Computed values

compound  space group  case  theory  remark  top optical phonon [cm⁻¹]
MgNbCo2  P4/mmm  -  DFT (PBEsol)  without LO-TO splitting  315
orthorhombic Cu2GeSe3  -  (010) in-plane biaxial strain of +1%, no out-of-plane cell relaxation  DFT (PBEsol)  without LO-TO splitting  257
Cu3Ni3Sn2  Fmmm  -3% biaxial strain in the (100) plane  PET-OMat-S (machine-learned potential)  without LO-TO splitting  252
GdSnAl3  I4mm  cell parameters taken from GdGaAl3  r2SCAN meta-GGA  without LO-TO splitting  422
BaRuFeO6  P312  -  r2SCAN meta-GGA  doubtful; without LO-TO splitting  684
TaAu3  P4/nmm  -  r2SCAN meta-GGA  without LO-TO splitting  149
SrHfO3  Cmcm  (001) in-plane biaxial strain of +3%, no out-of-plane cell relaxation  r2SCAN meta-GGA  without LO-TO splitting  715
SO3  P21/c  -  r2SCAN+D3(BJ)  without LO-TO splitting  1527